DFT results

At the SevenNet-l3i5 (machine-learned potential) level, Ge1 Lu1 O7 Si1 Y1 (P1, No. 1) shows a shear modulus (Hill average) of 54.03 GPa, a Young's modulus (Hill average) of 142.8 GPa, a highest zone-centre vibration of the computed cell of 969.6 cm⁻¹, an energy of mixing from YLuGe2O7 and YLuSi2O7 in the C2 structure of 5.647 meV/atom, a Poisson's ratio (Hill average) of 0.322 and a longitudinal speed of sound in a polycrystal of 6.225 km/s.